Crystal, Space group, System, Theory, Remark, Result, observed
tetragonal Ir4NbMg3, P4/mmm, -, PBEsol+SOC, -, density of states within about 0.2 eV of the Fermi energy 0.223 states/eV per atom, -
tetragonal GaZnTiHf, I-4m2, -, PBEsol, -, density of states within about 0.2 eV of the Fermi energy 0.784 states/eV per atom; ⟨v_F⟩ 3.433 10⁵ m/s; Voigt–Reuss–Hill shear modulus 55.20 GPa; E_VRH 144.3 GPa; C11 185.9 GPa; C12 80.81 GPa, -
orthorhombic MoTiNb2, Cmm2, -, rev-vdW-DF2, -, density of states within about 0.2 eV of the Fermi energy 1.295 states/eV per atom; ⟨v_F⟩ 3.448 10⁵ m/s, -
cubic MnAl (manganese aluminum), Pm-3m, "ε_biax = +1.6% in the (110) plane, all other strains zero", r2SCAN, -, density of states within about 0.2 eV of the Fermi energy 0.501 states/eV per atom; ⟨v_F⟩ 5.509 10⁵ m/s; spin polarization around the Fermi energy -45.62 %; maximum atom-resolved spin moment 3.479 Bohr magnetons; strain energy per atom 6.229 meV/atom; average in-plane stress (tensile positive) 4.377 GPa, "unstrained MnAl (τ, P4/mmm): ordered moment 1.94 μB (for Mn)"
cubic AgMo3, Pm-3n, -, HSE06, -, density of states within about 0.2 eV of the Fermi energy 0.675 states/eV per atom, -
tetragonal MoZr7, P4/mmm, with the lattice vectors of Ta7Mo, PBEsol, -, density of states within about 0.2 eV of the Fermi energy 1.260 states/eV per atom, -
SrRu2GeAs, I4mm, +3% biaxial strain in the (001) plane, HSE06, -, density of states within about 0.2 eV of the Fermi energy 0.360 states/eV per atom; strain energy per atom 26.93 meV/atom; average in-plane stress (tensile positive) 7.459 GPa, -
NiAl2, Fm-3m, -, HSE06, -, density of states within about 0.2 eV of the Fermi energy 0.343 states/eV per atom; ⟨v_F⟩ 11.35 10⁵ m/s, -
tetragonal NiLaY2, P4mm, -, r2SCAN, -, density of states within about 0.2 eV of the Fermi energy 1.407 states/eV per atom; ⟨v_F⟩ 2.606 10⁵ m/s; polarization-averaged intraband plasma energy 3.378 eV; free-carrier plasma energy in the ab plane 3.606 eV; intraband plasma energy for polarisation parallel to the c axis 2.866 eV; direction-averaged resistivity scaling figure of merit (ρ_0λ) 14.05 10⁻¹⁶ Ω m², -
hexagonal NbS (niobium monosulfide), P-6m2, -, rSCAN, -, density of states within about 0.2 eV of the Fermi energy 0.605 states/eV per atom; ⟨v_F⟩ 5.745 10⁵ m/s, -
La7Tl, Fm-3m, -, HSE06, -, density of states within about 0.2 eV of the Fermi energy 1.057 states/eV per atom, -
tetragonal SnTaTiHf, P4mm, -, HSE06, -, density of states within about 0.2 eV of the Fermi energy 0.462 states/eV per atom; ⟨v_F⟩ 5.009 10⁵ m/s, -
tetragonal Ga4Co3Fe, P4/mmm, -, HSE06, doubtful: the cell isn't fully relaxed, density of states within about 0.2 eV of the Fermi energy 0.310 states/eV per atom; spin polarization around the Fermi energy -28.82 %; maximum atom-resolved spin moment 3.115 Bohr magnetons, -
orthorhombic Pt2V, Cmcm, -, HSE06, -, density of states within about 0.2 eV of the Fermi energy 0.406 states/eV per atom, -
hexagonal SnNbS2Se2, P-6m2, at a pressure of 2 GPa, TASK, -, density of states within about 0.2 eV of the Fermi energy 0.586 states/eV per atom, -
Ba2TiMnSe6, P-3m1, +2.25% biaxial strain in the (0001) plane, PBEsol, not the ground state, density of states within about 0.2 eV of the Fermi energy 0.323 states/eV per atom; spin polarization around the Fermi energy -5.94 %; maximum atom-resolved spin moment 2.690 Bohr magnetons; strain energy per atom 6.554 meV/atom; average in-plane stress (tensile positive) 1.853 GPa, -
triclinic SnAgF6, P-1, "ε_biax = +3% in the (001) plane, all other strains zero", OFR2, -, density of states within about 0.2 eV of the Fermi energy 0.599 states/eV per atom, -
α-ThSi2-type lanthanum disilicide, I4_1/amd, -, LDA, -, density of states within about 0.2 eV of the Fermi energy 0.468 states/eV per atom, -
C11b AlCr2, -, uniaxial [100] strain of -2%, HSE12, -, density of states within about 0.2 eV of the Fermi energy 0.376 states/eV per atom; ⟨v_F⟩ 5.839 10⁵ m/s; strain energy per atom 6.267 meV/atom; uniaxial stress σ (positive in tension) -8.346 GPa, -
tetragonal NiMgO2, P4/mmm, -, LDA, -, density of states within about 0.2 eV of the Fermi energy 0.439 states/eV per atom; ⟨v_F⟩ 4.352 10⁵ m/s; maximum atom-resolved spin moment 0.000 Bohr magnetons, -
tetragonal FeCrV4, P4/mmm, -, BEEF-vdW, -, density of states within about 0.2 eV of the Fermi energy 0.722 states/eV per atom, -
hexagonal AuBaGe, P6_3/mmc, -, HSE06, -, density of states within about 0.2 eV of the Fermi energy 0.735 states/eV per atom, -
Ag4ZnCuAl2, Cmmm, on the lattice of Pd4ZnCuAl2, PBEsol, -, density of states within about 0.2 eV of the Fermi energy 0.226 states/eV per atom, -
Heusler Pd2MnGe, -, -, LDA, -, density of states within about 0.2 eV of the Fermi energy 0.567 states/eV per atom; ⟨v_F⟩ 5.059 10⁵ m/s; spin polarization around the Fermi energy -9.60 %; maximum atom-resolved spin moment 3.715 Bohr magnetons, -
orthorhombic Mo5Nb3, Amm2, -, LDA, -, density of states within about 0.2 eV of the Fermi energy 0.572 states/eV per atom, -
TiNbAl, Imm2, -, r²SCAN+SOC, -, density of states within about 0.2 eV of the Fermi energy 0.921 states/eV per atom; ⟨v_F⟩ 3.100 10⁵ m/s, -
rhombohedral ZnNiRhLa, R3m, -, HSE06, -, density of states within about 0.2 eV of the Fermi energy 0.450 states/eV per atom; ⟨v_F⟩ 5.269 10⁵ m/s, -
hexagonal AlNiZr, P6_3/mmc, -, vdW-DF-C09, -, density of states within about 0.2 eV of the Fermi energy 0.538 states/eV per atom, -
cubic Ag3HfS4, P-43m, -, SCAN, -, density of states within about 0.2 eV of the Fermi energy 0.765 states/eV per atom, -
Ba2SrNa, P4mm, -, PBEsol, -, density of states within about 0.2 eV of the Fermi energy 1.351 states/eV per atom; ⟨v_F⟩ 2.204 10⁵ m/s; Voigt–Reuss–Hill shear modulus 4.98 GPa; E_VRH 12.70 GPa; C11 15.26 GPa; C12 4.23 GPa, -
VSnS3Se, P3m1, -, SCAN+rVV10, -, density of states within about 0.2 eV of the Fermi energy 0.210 states/eV per atom; spin polarization around the Fermi energy 88.79 %; maximum atom-resolved spin moment 1.383 Bohr magnetons, -
SrLaPd2As2, P-3m1, -, r2SCAN, -, density of states within about 0.2 eV of the Fermi energy 0.238 states/eV per atom; polarization-averaged intraband plasma energy 3.554 eV; free-carrier plasma energy in the ab plane 4.337 eV; intraband plasma energy for polarisation parallel to the c axis 0.523 eV; direction-averaged resistivity scaling figure of merit (ρ_0λ) 27.17 10⁻¹⁶ Ω m²; basal-plane ρλ 18.24 10⁻¹⁶ Ω m², -